Computed values

- pre-perovskite TiPbO3 (I4/m), Pb_Ti defect, in the growth that favours it most: r2SCAN with HSE06 band edges (remark: further charges may be stable) formation energy ΔE_f with the Fermi level at the center of the bandgap 1.23 eV
- antifluorite K2Te, Pm_K defect, in the growth that favours it most: r2SCAN+rVV10 with HSE06 band edges (remark: further charges may be stable) formation energy ΔE_f with the Fermi level at the center of the bandgap -0.10 eV
- BaGaAlTe4 (P4/nbm), Al on Ga's site, in the growth that favours it most: r2SCAN+rVV10 with HSE06 band edges formation energy ΔE_f with the Fermi level at the center of the bandgap 0.00 eV
- alpha-Ga2O3 (R-3c), N_O defect, in the growth that favours it most: r2SCAN with HSE06 band edges formation energy ΔE_f with the Fermi level at the center of the bandgap 2.65 eV